Crystal & Space group & System & Functional & Remark & Result \\
\hline
low-density a-InGaZnO$_4$ model with ρ = 4.75 g·cm⁻³ & - & O atom (bonded to 2 Ga and 1 Zn; 2.64 Å from the defect) at interstitial H (charge -1; as H on metal; nearest metals Zn at 1.7 Å, In at 2.2 Å, In at 2.2 Å, Ga at 2.9 Å and In at 3.3 Å) & HSE06 on r2SCAN geometries & such values missed their lab check; a learned potential made the glass; usually not the lowest form at this charge; includes a lasting rearrangement of the glass & quadrupole coupling C_Q of ¹⁷O 5.25 MHz \\
MoF adsorbed on Mo(110) precovered with 8.0 N per nm² & - & 1.12 nm² cell & RPBE//rev-vdW-DF2 & the same calculation in rev-vdW-DF2 missed its lab check on clean surfaces & formation energy (against Mo(s), HF(g) and H2(g)) -0.79 eV; change in adsorption energy from the clean surface (positive if weaker) -0.44 eV \\
decomposition of adsorbed Ru(CO)$_2$ to adsorbed Ru(CO) and adsorbed CO on Ru(0001) with 11.8 preadsorbed O atoms per nm² & - & supercell area of 1.02 nm² & rev-vdW-DF2 & this method missed its lab check on clean surfaces' barriers; the barrier may be too high, as the path starts above the reactants' lowest state; the saddle has no imaginary mode on a rigid slab; the barrier may be too low, as DFT didn't follow the whole path & activation barrier from the adsorbed reactant 0.88 eV; reverse activation barrier from the separately adsorbed products 1.05 eV; energy of the transition state less that on the clean surface, both relative to the gas 1.84 eV \\
B at the coincidence interface of Cu(111) with N-terminated TiN(111) & - & one solute atom per 0.66 nm², matched at 4:3 surface cells, rotated by 30°, TiN strained by -2.4% and -2.4% & r2SCAN & not checked against measurements; an idealized interface, with no sites tried inside the TiN & free-surface segregation energy from an interstitial site in bulk Cu (negative if bound) (solute on the Cu fracture surface) -0.35 eV \\
monoclinic HfO2 & P21/c & interstitial Ni, charge -1, spin 1/2, about C1 symmetry, nucleus: Hf with 7 O at 2.10 to 2.29 Å and 1 Ni at 2.61 Å, 2.61 Å from the atom with the most spin & HSE06 & this charge is never the stable one & net spin on the atom (in its Voronoi cell) 0.027 electrons; net d spin on the atom (in its PAW sphere) 0.029 electrons \\
hydroxylated α-cristobalite SiO$_2$(101) (single silanols, 4.9 OH/nm²) & - & O atom (in AlClHO; bonded to H and Al; accepting an H bond from O) of the adsorbed product of the step O-AlCl2* + H2O → O-AlCl(OH)* + HCl (earlier: AlCl3 monomer binds at O-H and loses Cl as HCl), adsorbate coverage of 0.61 per nm² & PBEsol ΔSCF on r2SCAN+rVV10 geometries & not checked against measurements; the product may have lower forms & core-level O 1s binding-energy shift (relative to O bonded to 2 H in gaseous H2O) -1.84 eV \\
wurtzite Al0.75Sc0.25N with B on 8.33% of the cation sites & - & (0001) film at -2% biaxial strain, one quasi-random Al32Sc12B4N48 cell & r2SCAN+rVV10 & - & volume per cation site 21.59 Å³; c/a ratio 1.608; mean internal parameter u 0.3772; mean in-plane stress (positive if tensile) -6.9 GPa \\
AlCl3 on bare tetragonal rutile TiO2(110) & - & intact molecule, surface coverage 0.87 nm^-2 & r2SCAN+rVV10 & - & net Bader charge on the adsorbate 0.33 e; vacuum level shift on adsorption 0.99 eV \\